First-principles data

| compound | symmetry | method | excess enthalpy over a mechanical mixture of Immm InPS₃ and Immm InAsS₃ [meV atom⁻¹] |
|---|---|---|---|
| In2AsPS6 | Imm2 | r2SCAN | 1.442 |